Calculated properties

Compound & Symmetry & Case & Functional & Remark & Result \\
\hline
Ca$_6$Mg$_5$Al & Immm, No. 71 & - & PBEsol+D3(BJ) & doubtful: it includes the strain energy of another functional's geometry & formation energy -0.10 eV/atom \\
V$_3$Te$_2$ & I4/mmm, No. 139 & substitutional Se on the Te site (Se$_{\mathrm{Te}}$), 1 in 10 & r2SCAN & doubtful: it includes the strain energy of another functional's geometry & substitution energy -0.84 eV \\
TiNbFe$_4$ & P$\bar{3}$m1, No. 164 & - & PBEsol & doubtful & formation energy -0.27 eV/atom \\
Co$_3$CuAl$_2$ & P4mm, No. 99 & - & PBEsol+DMFT & - & calculated band gap 0.00 eV \\
InGaGe$_2$Te$_6$ & P312, No. 149 & - & PET-MAD-S 1.6 (machine-learned potential) & doubtful: it includes the strain energy of another functional's geometry & formation energy -0.22 eV/atom \\
MgPb$_3$SnS$_5$ & R3m, No. 160 & - & PET-MAD-S 1.6 (machine-learned potential) & - & elastic constant C44 42.02 GPa; Poisson's ratio (Hill average) 0.292; longitudinal speed of sound in a polycrystal 3.939 km/s; transverse speed of sound in a polycrystal 2.134 km/s; elastic Debye temperature 244.1 K \\
TiNbCN & C2/m & (110) surface, 7.8 Å film & r2SCAN & - & work function 3.11 eV \\
SrAgAl$_5$Ga & P4mm, No. 99 & - & r²SCAN+SOC & - & volume 20.2 Å³/atom \\
Ca$_4$Hf$_4$O$_{11}$ & Pm, No. 6 & substitutional Y on the Hf site (Y$_{\mathrm{Hf}}$) (6-fold site), 1 in 8 & PBEsol & doubtful: two programs disagree under PBEsol & substitution energy -0.20 eV \\
CsAgBr$_2$ & - & (100) slab, about 10 Å thick, with Li for the outermost Ag & r2SCAN & - & ionization energy 5.47 eV \\
Zr$_2$Co$_2$Sn(100) slab & Cmmm, No. 65 & 5.8 Å film & LDA & - & calculated band gap 0.00 eV \\
InSn$_5$ & - & (010) slab, about 14 Å thick ({110} on the underlying tetragonal axes) & r2SCAN & - & density of states within about 0.2 eV of the Fermi level 0.460 states/eV per atom \\
Ca$_2$Mg$_5$As$_3$N$_2$ & I4/mmm, No. 139 & substitutional Sn on the As site (Sn$_{\mathrm{As}}$) (12-fold site), 1 in 12 & r2SCAN & - & density of states within about 0.4 eV of the Fermi level 0.294 states/eV per atom \\
CaMo6Se8 & R-3 & P substituting for Se (next to 1 Ca and 3 Mo), 1 in 16 & r2SCAN & - & lattice constant a 9.586 Å; lattice constant c 11.91 Å; mean distance from the doped site to its 4 nearest neighbours 2.529 Å; change in volume per atom -0.522 % \\
Au$_6$Cu$_3$Ga$_2$(100) slab & P$\bar{1}$, No. 2 & 13.7 Å film & r2SCAN & doubtful: the cells may differ in a second way, such as a distortion that only some of them made, so their differences needn't come from the stated change & work function 4.68 eV \\
MnHfAs$_2$O$_8$ & I$\bar{4}$m2, No. 119 & neutral missing O atom (v$_{\mathrm{O}}$) (3-fold site), 36-atom cell & r2SCAN & not the ground state & net spin moment of the cell 15 μB; largest spin moment on one atom 4.433 μB \\
Cu$_6$BiO$_8$ & Fm$\bar{3}$m, No. 225 & neutral interstitial Bi (Bi$_{\mathrm{i}}$), 30-atom cell & OFR2 & - & density of states within about 0.4 eV of the Fermi level 0.666 states/eV per atom \\
Ni$_2$Cu$_3$Al$_3$(10$\bar{1}$0) slab & P$\bar{6}$2m, No. 189 & 5.6 Å film & r2SCAN & - & work function 4.57 eV \\
Hf5C4N & I4/m & (001) surface, 4.6 Å film & PET-OMat-S (machine-learned potential) & - & surface energy 1.65 J/m2 \\
1T-SiTe2 & P-3m1 & Ag substituting for Si, 1 in 9 & MS-B86bl & - & density of states within about 0.4 eV of the Fermi level 0.392 states/eV per atom \\
KNa2YI6 & R3 & - & r2SCAN & - & lattice constant a 8.063 Å; lattice constant c 22.23 Å \\
ScPtNiGa & P-6m2 & - & HSE06 & - & density of states within about 0.2 eV of the Fermi level 0.528 states/eV per atom \\
CoNi$_2$InSb & P$\bar{6}$m2, No. 187 & substitutional Hg on the In site (Hg$_{\mathrm{In}}$), 1 in 6 & HSE06 & - & spin polarisation near the Fermi level -29.85 %; largest spin moment on one atom 1.551 μB \\
Na$_4$InBr$_5$ & - & (100) slab, about 14 Å thick ({310} on the underlying cubic axes), with Li for the outermost Na & HISS & - & ionization energy 5.02 eV \\
Ba$_3$Au$_4$ & R$\bar{3}$, No. 148 & substitutional Cu on the Au site (Cu$_{\mathrm{Au}}$) (site 1 of 3), 1 in 16 & PET-MAD-S 1.6 (machine-learned potential) & - & substitution energy 1.57 eV \\
MnCuGa(11$\bar{2}$0) slab & P$\bar{6}$m2, No. 187 & 6.1 Å film & HSEsol & - & calculated band gap 0.00 eV \\
TaIrSi & F-43m & Os substituting for Ir, 1 in 16 & r2SCAN & - & substitution energy 1.69 eV \\
RbMnSe$_2$(100) slab & I$\bar{4}$m2, No. 119 & 7.9 Å film & PBEsol & - & work function 4.20 eV \\
Co$_2$Pd$_5$Ni$_5$ & C2/m, No. 12 & neutral missing Ni atom (v$_{\mathrm{Ni}}$) (next to 4 Co, 2 Ni and 6 Pd), 36-atom cell & PBEsol & - & density of states within about 0.4 eV of the Fermi level 1.286 states/eV per atom; spin polarisation near the Fermi level -57.07 %; net spin moment of the cell 25.89 μB; largest spin moment on one atom 1.958 μB \\
Pt$_2$Sn$_3$ & P6$_3$/mmc, No. 194 & substitutional Lu on the Sn site (Lu$_{\mathrm{Sn}}$) (10-fold site), 16.7% Lu & LDA & - & density of states within about 0.4 eV of the Fermi level 0.286 states/eV per atom \\
IrCoPtAl(110) slab & P4mm, No. 99 & 3.9 Å film & LDA & doubtful: it includes the strain energy of another functional's geometry & surface energy 2.73 J/m2 \\
CsRbHCl(11$\bar{2}$0) slab & R3m, No. 160 & 4.5 Å film & HSE06 & - & ionization energy 4.37 eV \\